DFT results

r2SCAN+U run on Li5Fe2Al3O10 (space group C2/m) finished: shear modulus = 96.9 GPa, Young's modulus = 238 GPa
PBE run on PrFe2B6 (space group Immm) finished: shear modulus = 166 GPa, Young's modulus = 403 GPa
PBE run on C15 TaCr2 finished: shear modulus = 82 GPa, Young's modulus = 222 GPa
r2SCAN+rVV10 run on trigonal AuSbTe (space group P3m1, No. 156) finished: shear modulus = 34 GPa, Young's modulus = 88 GPa
r²SCAN run on trigonal Li2CrHO2 (space group P-3m1, No. 164) finished: shear modulus = 68 GPa, Young's modulus = 165 GPa
r2SCAN+rVV10 run on CsCl-type KI finished: shear modulus = 9 GPa, Young's modulus = 22 GPa; vs experiment: KI (Fm-3m): shear modulus = 6.21 GPa; KI (NaCl structure, Fm-3m): Young's modulus = 15.34 GPa (polycrystal, 298 K, Voigt-Reuss-Hill average of single-crystal constants, from single-crystal elastic constants)
r²SCAN run on monoclinic Mg2TaN3 (space group C2/m, No. 12) finished: shear modulus = 149 GPa, Young's modulus = 358 GPa
r²SCAN run on hexagonal GdPt3B2 (space group P6/mmm, No. 191) finished: shear modulus = 92 GPa, Young's modulus = 242 GPa
r²SCAN run on Heusler ScCu2Ga finished: shear modulus = 46 GPa, Young's modulus = 122 GPa
PBE run on B2 NiGa finished: shear modulus = 42 GPa, Young's modulus = 114 GPa
PBE run on CrNbN (space group P4/nmm) finished: shear modulus = 161 GPa, Young's modulus = 406 GPa
r²SCAN run on tetragonal NaBaTa2O6 (space group P4/mmm, No. 123) finished: shear modulus = 104 GPa, Young's modulus = 266 GPa
r²SCAN run on TiBe2Ga (space group Fm-3m) finished: shear modulus = 58 GPa, Young's modulus = 148 GPa
PBE run on TiTaAlB6 (space group P-6m2) finished: shear modulus = 204.6 GPa, Young's modulus = 484 GPa
r²SCAN run on Rb3NaBe2F8 (space group P-3m1) finished: shear modulus = 20 GPa, Young's modulus = 51 GPa
r²SCAN run on tetragonal Pr2Fe3Co6Si9 (space group I4/mmm, No. 139) finished: shear modulus = 109 GPa, Young's modulus = 271 GPa
r²SCAN run on orthorhombic Y2ScC4S (space group Imm2, No. 44) finished: shear modulus = 55 GPa, Young's modulus = 143 GPa
r²SCAN run on Mn3Ru (space group I4/mmm) finished: shear modulus = 72 GPa, Young's modulus = 183 GPa
r²SCAN run on tetragonal AuInGa (space group P4/nmm, No. 129) finished: shear modulus = 23 GPa, Young's modulus = 62 GPa
r²SCAN run on hexagonal TiNiGa (space group P-62m, No. 189), no spin finished: shear modulus = 76 GPa, Young's modulus = 197 GPa
r²SCAN run on orthorhombic VAlB3 (space group Cmcm, No. 63) finished: shear modulus = 155 GPa, Young's modulus = 381 GPa
r2SCAN+rVV10 run on orthorhombic RbAuSeS (space group Pmc21, No. 26) finished: shear modulus = 15 GPa, Young's modulus = 38 GPa
PBE run on tetragonal ZrMnSiH (space group P4/nmm, No. 129), no spin finished: shear modulus = 47 GPa, Young's modulus = 127 GPa
r²SCAN run on Lu2Ni2Sn (space group P4/mbm) finished: shear modulus = 43 GPa, Young's modulus = 113 GPa